Calculated properties

Crystal & Symmetry & Case & Method & Remark & ΔE vs. P2/m order [meV/atom] \\
\hline
BiSbTe3 & Cm & - & r2SCAN+rVV10 & doubtful: it includes the strain energy of another functional's geometry & 1.586 \\
Sc2YN3 & P-3m1 & - & r²SCAN & - & -17.29 \\
PtZrS4 & C2/m & - & DFT-LDA & doubtful: it includes the strain energy of another functional's geometry & -12.67 \\
PdLiPt3 & Cm & - & GGA-PBEsol & - & 94.13 \\
Mo3Nb & P-1 & - & GGA-PBE & doubtful: it includes the strain energy of another functional's geometry & -7.152 \\
SnPb2Se3 & Fmmm & - & PET-OMAD-S (machine-learned potential) & - & -0.221 \\
Sn2GeSiO8 & Pm & - & HSE & doubtful: it includes the strain energy of another functional's geometry & 3.750 \\
MoW2Nb & C2/m & C2/m configuration, 44% heteroatomic pairs & SCAN & doubtful: it includes the strain energy of another functional's geometry & -0.385 \\
ordered Sc0.75In0.25N & R-3m & - & GGA-PBE & - & -8.955 \\
Zr2HfN3 & C2/m & - & DFT-LDA & doubtful: it includes the strain energy of another functional's geometry & -2.611 \\
ordered Ge0.75Si0.25O2 & C2/m & - & MS2 & doubtful: it includes the strain energy of another functional's geometry & -3.642 \\
W3Mo & C2/m & Immm order & GGA-PBE & doubtful: it includes the strain energy of another functional's geometry & -2.104 \\